First-principles data

Calculations on one H2 molecule in organosilicate glass (SiCOH) with CH3/Si = 2/3 (Si<sub>27</sub>C<sub>18</sub>O<sub>45</sub>H<sub>54</sub> model) (at one cell's lowest site, centred 2.87 Å from the nearest atom of the undisturbed glass, closest contact H to H 2.73 Å, at rest) with r²SCAN+rVV10 (remark: the glass is a bond-switching model) yield a maximum guest harmonic frequency in the frozen-host approximation of 4360 1/cm, an ω<sub>harm</sub> of the guest (2nd highest mode, fixed host) of 220 1/cm, a 3rd largest harmonic wavenumber of the guest species with the host immobilized of 190 1/cm and a 4th largest harmonic wavenumber of the guest species with the host immobilized of 150 1/cm.

With r²SCAN+rVV10, we obtain for one N2 molecule in low-density a-SiO<sub>2</sub> (at one cell's lowest site, centred 3.19 Å from the nearest atom of the undisturbed glass, closest contact N to O 3.18 Å, at rest) (remark: the glass is a bond-switching model) a maximum guest harmonic frequency in the frozen-host approximation of 2490 1/cm, an ω<sub>harm</sub> of the guest (2nd highest mode, fixed host) of 100 1/cm, a 3rd largest harmonic wavenumber of the guest species with the host immobilized of 80 1/cm, a 4th largest harmonic wavenumber of the guest species with the host immobilized of 70 1/cm and a 5th largest harmonic wavenumber of the guest species with the host immobilized of 30 1/cm.

Calculations on one triplet O2 molecule in hydrogenated amorphous silicon carbide (SiC:H) with 42% H (modelled as Si40C44H60) (at one cell's bottleneck, in a ring of 9 Si and 9 C atoms, centred 1.66 Å from the nearest atom of the undisturbed glass, closest contact O to H 1.87 Å, at the transition state) with r²SCAN+rVV10 (remark: the glass is a bond-switching model; the search can miss sites where the gas takes an electron or reacts) yield a maximum guest harmonic frequency in the frozen-host approximation of 1410 1/cm, an ω<sub>harm</sub> of the guest (2nd highest mode, fixed host) of 330 1/cm, a 3rd largest harmonic wavenumber of the guest species with the host immobilized of 300 1/cm, a 4th largest harmonic wavenumber of the guest species with the host immobilized of 220 1/cm and a 5th largest harmonic wavenumber of the guest species with the host immobilized of 180 1/cm.

Calculations on one CO molecule in hydrogenated amorphous SiCN with 39 atomic percent hydrogen (simulated as Si<sub>36</sub>N<sub>22</sub>C<sub>28</sub>H<sub>54</sub>) (at one cell's lowest site, centred 2.96 Å from the nearest atom of the undisturbed glass, closest contact C to H 2.66 Å, at rest) with r²SCAN+rVV10 (remark: the glass is a bond-switching model; for the intact gas, which may also react with the glass) yield a maximum guest harmonic frequency in the frozen-host approximation of 2170 1/cm, an ω<sub>harm</sub> of the guest (2nd highest mode, fixed host) of 140 1/cm, a 3rd largest harmonic wavenumber of the guest species with the host immobilized of 110 1/cm, a 4th largest harmonic wavenumber of the guest species with the host immobilized of 60 1/cm, a 5th largest harmonic wavenumber of the guest species with the host immobilized of 50 1/cm and a 6th largest harmonic wavenumber of the guest species with the host immobilized of 40 1/cm.